{"formula": "Cu4GaTe5", "sg": "Cm", "case": "neutral Te vacancy (site 3 of 5), 30-atom cell", "xc": "r2SCAN+SOC", "density of states within about 0.4 eV of the Fermi level [states/eV per atom]": 0.549}
{"formula": "Ce2CuPtIn", "sg": "Pmc21", "xc": "DFT (PBEsol)", "volume [Å³ per atom]": 22}
{"formula": "Co2Pt3Ni4", "sg": "C2/m", "case": "(001) surface, 11.1 Å film", "xc": "EAM (force field)", "surface energy [J/m²]": 2.4}
{"formula": "intermetallic VIr8", "case": "thin (110)-oriented layer, ~11 Å slab cut parallel to {100} of the cubic parent structure, with Rh occupying the outermost Ir sites", "xc": "r2SCAN meta-GGA", "density of states within about 0.2 eV of the Fermi level [states/eV per atom]": 1.080}
{"formula": "Fe2HfF8 (iron hafnium fluoride)", "sg": "#121", "xc": "PET-OMat-S (machine-learned potential)", "remark": "without LO-TO splitting", "highest zone-center phonon frequency [cm⁻¹]": 585}
{"formula": "intermetallic NiAgCu5", "sg": "#160", "case": "(11-20)-oriented surface, 6.5 Å thick film", "xc": "DFT (PBEsol)", "net magnetic moment [μB per atom]": 0.1}
{"formula": "Hf6Al2N (hafnium aluminum nitride)", "sg": "#225", "case": "neutral interstitial carbon, 36-atom host supercell", "xc": "DFT (PBEsol)", "density of states within about 0.4 eV of the Fermi level [states/eV per atom]": 0.690}
{"formula": "K2AsPH2", "sg": "#1", "xc": "r2SCAN meta-GGA", "remark": "doubtful", "hole mass (harmonic mean over directions) [m_e]": 1.982}